{"compound": "CH₃CHOH on Ru(0001) with 4.9 preadsorbed C₂H₅ per nm²", "system": "A = 1.02 nm²", "method": "rev-vdW-DF2", "remark": "the layer has a lower arrangement that the search missed; the search may have missed a lower arrangement of the layer", "shortest bond from adsorbate C to surface Ru [Å]": 2.17, "shortest bond from adsorbate O to surface Ru [Å]": 2.20, "longest C-H bond length within the adsorbate [Å]": 1.11, "C-C bond length within the adsorbate [Å]": 1.52, "C-O bond length within the adsorbate [Å]": 1.50, "O-H bond length within the adsorbate [Å]": 0.98}